Computed values

crystal	case	theory	remark	result
aluminium nitride (AlN)	C_{N}–Y_{Al} complex, ground-state configuration in each charge state	r²SCAN	the pair may not be bound; not checked against measurements	relaxation volume (charge -1, Fermi level at the valence band top) 16.3 Å³; relaxation volume (charge -1, Fermi level at the conduction band bottom) 9.5 Å³; slope of the formation energy with tensile biaxial strain in the (001) plane (charge -1, Fermi level at the valence band top) -557 meV/%; slope of the formation energy with tensile strain under uniaxial stress along [100] (charge -1, Fermi level at the valence band top) -199 meV/%
Si(110), with one H on each top Si atom	etch step (*Si)(*SiH)2Si• + XeF2(g) → (*Si)(*SiH)2SiF + XeF(g) (the dangling bond taking F from XeF2), 1.25 nm² cell	HSE06-D3(BJ)//r2SCAN+rVV10	its k-points omit Γ, so the gap may be too wide	computed gap of the thin slab with its surface states (before the step) 1.57 eV; highest occupied level of the slab (before the step, relative to vacuum) -5.28 eV; lowest unoccupied level of the slab (before the step, relative to vacuum) -3.71 eV; computed gap of the thin slab with its surface states (at the transition state) 1.17 eV
Cr_1 on Cu(110)	-	transition-state theory on r2SCAN+rVV10	this method missed its lab check on barriers; only a scale, as the barrier is under 3 kT	rate per path of hopping in the easiest direction (400 °C) 1.2e+11 s⁻¹
bare ruthenium (0001) substrate	gain peak (mostly the symmetric C-H stretch of CH3 bonded to Si) in the infrared difference spectrum (after less before, reacting groups only, field normal to the surface, 20 cm-1 line width) of the step SiHMe3 → SiMe3* + H*, cell area 1.0 nm²	r2SCAN+rVV10	not checked against measurements; the product may have lower forms	infrared intensity gained (per cell, as that of one line of the same height) 9.0 km/mol
bimolecular gas-phase exchange TaH2(CH3O)3 + BH3 → TaH3(CH3O)2 + BH2OCH3	-	collision-limit rate theory on CCSD(T)//ωB97X-D3(BJ)	not checked against measurements; no saddle was found, and the real rate may be far lower; the pair may be trapped as a complex	log10 of an upper bound on the rate constant in cm³ molecule⁻¹ s⁻¹ (100 °C, high-pressure limit) -9.2; log10 of an upper bound on the rate constant in cm³ molecule⁻¹ s⁻¹ (200 °C, high-pressure limit) -9.2; log10 of an upper bound on the rate constant in cm³ molecule⁻¹ s⁻¹ (300 °C, high-pressure limit) -9.1; log10 of an upper bound on the rate constant in cm³ molecule⁻¹ s⁻¹ (400 °C, high-pressure limit) -9.1
bare NiSi(010), in the setting Pnma, whose b is the shortest axis	Br atom (bonded to Si of the surface) of reacted TiBr4 (split into Br3Ti (on Ni and Si) and Br (on Si)), coverage 0.89 per nm²	PBEsol ΔSCF on r2SCAN+rVV10 geometries	not checked against measurements; the thin slab distorts; the surface is metastable, as it has a lower form; other products may be lower	core-level Br 3d5/2 binding-energy shift (relative to Br bonded to Ti in gaseous TiBr4, after adding the adsorbate-free surface's work function) -2.44 eV
Bi interstitial in a-Ta4N5	largest-void insertion with ionic relaxation, mean of the per-site values	RPBE on r2SCAN geometries	the same calculation in r2SCAN missed its lab check; a learned potential made the glass; single hops understate the barrier to diffusion	barrier of the easiest single hop 2.91 eV
Ge dangling bond with two Ge and one O back bonds near the Ge(001)/Al2O3 interface	0.9 Å into the Ge from interface 1, the upper (001) face of Ge against Al2O3, total charge -1, reaction: Ge-H + H in a bond of the channel → bare Ge + H2	HISS	one path at one site in one model; not checked against measurements	reverse barrier 1.67 eV
hydroxylated α-Al2O3(0001) slab carrying 15.3 bridging OH groups per square nanometer of surface	C atom (in C4H10O2Si; bonded to 3 H and C; one of 2 alike) of the adsorbed product of the step O-H* + O-Si(OEt)3* → (O)2Si(OEt)2* + EtOH (earlier: Si(OEt)4 binds at O-H and loses OEt as EtOH), areal coverage of 0.73 per square nanometer	r2SCAN+rVV10	the product may have lower forms	bond length C-H 1.09 Å; bond length C-C 1.51 Å; height above the adsorbate-free surface's top heavy atom 3.3 Å
a-Ga-Zn-O (cation ratio Ga:Zn = 1:2)	O atom (of those within 4 Å) whose 1s level changes most at an O vacancy (charge +2)	LAK with a full core hole on r2SCAN geometries	such values missed their lab check; a learned potential made the glass; most sites include a lasting rearrangement of the glass	shift of the onset of the O K-edge absorption (relative to the same atom without the defect, highest of 31 sites) 0.88 eV; scatter (1σ) of the shift of the onset of the O K-edge absorption (over 31 sites) 0.47 eV; shift of the onset of the O K-edge absorption (relative to the same atom without the defect, mean over the 5 sites where it's bonded to 2 Ga and 1 Zn) 0.06 eV; shift of the onset of the O K-edge absorption (relative to the same atom without the defect, mean over the 4 sites where it's bonded to 2 Ga and 2 Zn) 0.04 eV; shift of the onset of the O K-edge absorption (relative to the same atom without the defect, mean over the 6 sites where it's bonded to 1 Ga and 2 Zn) -0.54 eV; shift of the onset of the O K-edge absorption (relative to the same atom without the defect, mean over the 10 sites where it's bonded to 1 Ga and 3 Zn) -0.05 eV
acac adsorbed on Al-terminated θ-CuAl2(001) precovered with 10.9 Al per nm²	1.83 nm² cell, acac: acetylacetonate	r2SCAN+rVV10//rev-vdW-DF2	the same calculation in rev-vdW-DF2 missed its lab check on clean surfaces; the surface itself rearranges; the layer rearranges into a higher form than its reference, and a lower one may exist	formation energy (against CH4(g), H2O(g) and H2(g)) 3.41 eV
an extra Co atom in amorphous SiO2 of ordinary density, built by bond switching	mean over cells' lowest sites	DD-PBE0 on r2SCAN geometries	not checked against measurements; the glass is a bond-switching model	transition level above valence band (+2/+1) 5.19 eV; transition level above valence band (+1/-1) 7.54 eV